First-principles data

When monoclinic Cd4AsP7 in P2 is calculated with PET-OMAD-S (machine-learned potential), the volume is 22.1 Å³ per atom.

We ran r2SCAN+rVV10 on CaZrPbO5 in P-1 (+2.4% uniaxial strain along [100]) and found that its volume is 14.1 Å³ per atom.

We ran HISS on Zr2HfN3 in Immm and found that its volume is 11.7 Å³ per atom.

We ran optB88-vdW on tetragonal SrAu2P in I-4m2 and found that its volume is 23.6 Å³ per atom.